DFT results

| formula | symmetry | case | theory | calculated E_gap [eV] | experimental value |
|---|---|---|---|---|---|
| Pd3CoSe2Te2 | P3m1 | biaxial ε_∥ = -1.2%, (0001) plane | GGA-PBE | 0.0 | - |
| Al8C4S3O | R3m | biaxial ε_∥ = +1%, (0001) plane | HSE06@PBE | 1.3 | - |
| MoReS2Se2 | P-6m2 | biaxial ε_∥ = +1.2%, (0001) plane | r²SCAN | 0.0 | - |
| NaCl-type LiI | - | - | GGA-PBEsol | 4.3 | band gap 5.9 eV |